Calculated properties

AlSc2Y3N6 (space group No. 156) (P3m1 order with 7% unlike pairs) was studied in PET-MAD-S 1.6 (machine-learned potential), where its total energy with respect to the P3m1 configuration with 29% unlike-atom pairs equals 19.05 meV/atom.